Calculated properties

## ordered Zr₀.₃₇₅Ti₀.₆₂₅N (F222, #22)
optB86b-vdW results
density of states within about 0.4 eV of the Fermi energy: 0.437 states/eV per atom

## La₅Si₃O (Fmmm, #69), Ga substitutional on Si (9-fold site), 1 out of 12
HSE results
density of states within about 0.4 eV of the Fermi energy: 0.612 states/eV per atom

## IrGa4Al (I4/mcm), Li substituting for Ga, 1 in 16
GGA-PBEsol results
density of states within about 0.4 eV of the Fermi energy: 0.366 states/eV per atom

## Ba₂CuO₃ (Immm, #71), Al substitutional on Cu, 1 out of 5
r²SCAN results
remark: doubtful: the average over energy may be far from the value at the Fermi level itself, and can even change the other way
density of states within about 0.4 eV of the Fermi energy: 0.111 states/eV per atom

## AlBiS2 (C2/m)
HSE results
remark: doubtful
density of states within about 0.4 eV of the Fermi energy: 0.119 states/eV per atom

## Y2MnGa8 (Cmmm), Sr substituting for Y, 1 in 6
r²SCAN results
density of states within about 0.4 eV of the Fermi energy: 0.399 states/eV per atom
electron spin polarization in an energy window around EF: -18.07 %
M_tot per cell: 8.158 Bohr magnetons
largest local spin magnetic moment μ_spin: 3.193 Bohr magnetons

## Sn₃CuO₄, As substitutional on O (next to 1 Cu) in a sheet, 25% As doping
r2SCAN+D3(BJ) results
density of states within about 0.4 eV of the Fermi energy: 0.257 states/eV per atom

## NaBa₂Ta₃O₉ (P3̄m1, #164)
rMGGAC results
density of states within about 0.4 eV of the Fermi energy: 0.196 states/eV per atom

## Y₂Cu₃Zn₄Al (P4̄m2, #115), Pb substitutional on Al, 1 out of 4
HSEsol results
density of states within about 0.4 eV of the Fermi energy: 0.437 states/eV per atom

## V₁₅Rh (Pm3̄m, #221), neutral Rh antisite on the vanadium site (site 2 of 4), 32 atoms/cell
GGA-PBEsol results
density of states within about 0.4 eV of the Fermi energy: 1.237 states/eV per atom

## Rh₁₄CuAl (P4/mmm, #123), neutral Cu antisite on the Rh site (site 2 of 5), 32 atoms/cell
N12 results
density of states within about 0.4 eV of the Fermi energy: 1.375 states/eV per atom

## SrPt₃Al₂ (P6/mmm, #191)
GGA-PBEsol results
density of states within about 0.4 eV of the Fermi energy: 0.315 states/eV per atom

## YCu2Zn3 (P6/mmm), Pt substituting for Cu, 1 in 12
r2SCAN+SOC results
density of states within about 0.4 eV of the Fermi energy: 0.444 states/eV per atom

## TiTaC (R3m, #160), Sc substitutional on Ta (site 1 of 2), 1 out of 8
HSE results
density of states within about 0.4 eV of the Fermi energy: 0.418 states/eV per atom

## LaIr2PdAl4 (R-3m), Cd substituting for Al (13-fold site), 1 in 16
r2SCAN+rVV10+SOC results
density of states within about 0.4 eV of the Fermi energy: 0.380 states/eV per atom

## LaCuPdSb2 (P4/nmm), neutral Sb vacancy (4-fold site), 40-atom cell
HSE results
density of states within about 0.4 eV of the Fermi energy: 0.323 states/eV per atom